Q: What does HSE06 give for Au7Cu (Fm-3m, #225) (remark: without LO-TO splitting)?
A: The maximum zone-center phonon frequency (no LO-TO splitting) is 158 cm⁻¹.

Q: What does MS2 give for SrAgRhH6 (F-43m, #216)?
A: The atomic volume is 10.5 Å³/atom.

Task: estimate the PBEsol result for K3AuI2 (I4/mmm, #139).
Answer: stiffness matrix element C33 29.91 GPa, stiffness matrix element C44 3.07 GPa, ν_VRH 0.293, longitudinal sound velocity v_l (polycrystalline) 2.287 km/s, v_t (polycrystal) 1.237 km/s and Debye temperature from elastic constants 119.1 K

Task: estimate the r2SCAN result for InGa2P2As (P1, #1).
Answer: atomic volume 22.8 Å³/atom

Q: What does r²SCAN+D3(BJ) give for Ca3Zn (P-6m2)?
A: The formation enthalpy is 0.01 eV per atom.

Q: What does PBEsol+D3(BJ)-ATM give for Al3BN3P (P3m1, #156)?
A: The atomic volume is 10.8 Å³/atom.

Task: estimate the PBEsol result for Pb2TeCl2 (P-3m1, #164).
Answer: electron effective mass m* 0.28 m₀

Task: estimate the HSE06 result for AgBi2PO6 (P2/m, #10).
Answer: atomic volume 14.0 Å³/atom